DFT results

[MACE-MPA-0 (machine-learned potential)] HfZr₂Ru₃ [P4/mmm, #123], -3% uniaxial strain along [001]: energy relative to the unstrained structure = 14.54 meV per atom, stress along the uniaxial loading direction (positive for tension) = -9.098 GPa
[DFT-PBEsol] magnesium germanium phosphide [P4̄m2, #115], -1% uniaxial strain along [100]: energy relative to the unstrained structure = 0.736 meV per atom, stress along the uniaxial loading direction (positive for tension) = -1.077 GPa
[mBEEF] TaPtAl [F4̄3m, #216], -2.4% uniaxial strain along [110]: energy relative to the unstrained structure = 7.800 meV per atom, stress along the uniaxial loading direction (positive for tension) = -5.703 GPa
[MACE-MPA-0 (machine-learned potential)] TiNb₅W₂Al₄ [I4mm, #107], +3.6% shear strain between [110] and [001] (remark: doubtful: the cells may differ in a second way, such as a distortion that only some of them made, so their differences needn't come from the stated change): energy relative to the unstrained structure = -5.817 meV per atom
[r2SCAN+D3(BJ)-ATM] tantalum tetratelluride [P4/mcc, #124], +2.25% shear strain between [110] and [001]: energy relative to the unstrained structure = 0.609 meV per atom, shearing stress = 0.309 GPa
[MACE-MPA-0 (machine-learned potential)] ZrNi6Al [P4/mmm], +1.5% biaxial strain in the (110) plane: energy relative to the unstrained structure = 5.355 meV per atom, average in-plane stress (σxx + σyy)/2 (tensile > 0) = 4.599 GPa
[MEAM (force field)] Pt2Mo-type VNi2 [Immm], +1% uniaxial strain along [001] (remark: doubtful: it relaxed to a cell whose proportions differ from the given one's by over 8%): energy relative to the unstrained structure = 0.930 meV per atom, stress along the uniaxial loading direction (positive for tension) = 2.455 GPa
[r2SCAN-L] InAl₂N₃ [P3m1, #156], +1% uniaxial strain along [0001]: energy relative to the unstrained structure = 1.222 meV per atom, stress along the uniaxial loading direction (positive for tension) = 3.515 GPa